According to HSE06, tellurium-site chlorine in tetragonal MgHgTe2 in I-42d (1 in 20) (remark: doubtful) has a substitutional energy of -0.20 eV.
At the PET-OMat-S (machine-learned potential) level, gallium-site zinc (4-fold site) in orthorhombic Sr2Au4AgGa3 in C222 (1 in 9) shows a substitutional energy of 0.12 eV.
At the LDA level, antimony-site phosphorus in cubic USb in Pm-3m (1 in 16) shows a substitutional energy of -0.80 eV.
According to r2SCAN, Bi substituting for Se (next to 5 Ag and 1 Te) in Ag4TeSe5 in I4/m (1 in 15) has a substitutional energy of 0.42 eV.
At the PBEsol level, zinc-site lithium in tetragonal NbPt9Zn2 in P4/mmm (1 in 4) shows a substitutional energy of -0.05 eV.
At the r²SCAN+D3(BJ) level, hafnium-site molybdenum in tetragonal HfZr4Zn5 in P4/mmm (1 in 4) shows a substitutional energy of 1.68 eV.
According to SevenNet-l3i5 (machine-learned potential), Nb substituting for Ti in Ti2IrRhCo2Al2 in P-4m2 (1 in 8) has a substitutional energy of 1.13 eV.
According to HSE06, Ag substituting for Zn in chalcopyrite ZnGeP2 in I-42d (1 in 10) (remark: doubtful: it includes the strain energy of another functional's geometry) has a substitutional energy of 2.05 eV.
According to HSE06, manganese-site scandium in tetragonal MnAl in P4/mmm (1 in 16) (remark: doubtful: it relaxed to a cell whose proportions differ from the given one's by over 8%) has a substitutional energy of -0.56 eV.
According to r2SCAN, nitrogen-site carbon in trigonal La9In3N2 in P-3m1 (1 in 4) has a substitutional energy of 2.30 eV.
At the r2SCAN level, tellurium-site bromine in rhombohedral Ca3NTe in R-3m (1 in 7) shows a substitutional energy of 1.20 eV.
At the r2SCAN level, molybdenum-site silver (next to 4 Nb and 4 W) in trigonal Nb3W2Mo4 in P-3m1 (1 in 16) shows a substitutional energy of 2.34 eV.
According to HSE06, W substituting for Nb (next to 3 C and 3 N) in Zr3Nb2CN4 in Cm (1 in 6) (remark: doubtful: it includes the strain energy of another functional's geometry) has a substitutional energy of 1.94 eV.
At the optB88-vdW level, carbon-site germanium (next to 6 Zr) in trigonal Hf3Zr3C2N4 in P3m1 (1 in 6) (remark: doubtful: it includes the strain energy of another functional's geometry) shows a substitutional energy of 3.80 eV.
At the SG4 level, antimony-site arsenic (site 2 of 3) in orthorhombic La2Pd3AuSb4 in C222 (1 in 12) shows a substitutional energy of -0.12 eV.
According to HSE06, aluminum-site silicon in rhombohedral Ti5Al2C3 in R-3m (1 in 8) has a substitutional energy of -0.34 eV.
At the SG4 level, phosphorus-site bromine in chalcopyrite-type ZnSiP2 (1 in 16) shows a substitutional energy of 1.83 eV.
At the TM level, ruthenium-site cadmium in tetragonal RuAl2 in I4/mmm (1 in 16) (remark: doubtful: it includes the strain energy of another functional's geometry) shows a substitutional energy of 3.23 eV.
According to r2SCAN, hafnium-site tungsten (site 3 of 3) in trigonal Hf3Ti3C2N4 in P3m1 (1 in 12) (remark: doubtful) has a substitutional energy of 2.73 eV.
At the MS1 level, molybdenum-site vanadium in cubic Ta2WMo in Fm-3m (1 in 8) (remark: doubtful: it includes the strain energy of another functional's geometry) shows a substitutional energy of 0.33 eV.
At the SCAN+rVV10 level, gallium-site lead (site 3 of 3) in monoclinic Ga3AlAs2Sb2 in Pm (1 in 12) (remark: doubtful: it includes the strain energy of another functional's geometry) shows a substitutional energy of 1.40 eV.
According to MS1, In substituting for Zr (next to 1 S and 5 Se) in Hf2Zr2S3Se5 in Pm (1 in 4) (remark: doubtful: it includes the strain energy of another functional's geometry) has a substitutional energy of 4.21 eV.
At the optB88-vdW level, oxygen-site hydrogen in orthorhombic YAuOSe in Cmme (1 in 8) (remark: doubtful: it includes the strain energy of another functional's geometry) shows a substitutional energy of 4.99 eV.
At the r²SCAN+rVV10 level, gallium-site zinc in tetragonal Ag2GaAlO4 in I-4 (1 in 4) shows a substitutional energy of 2.77 eV.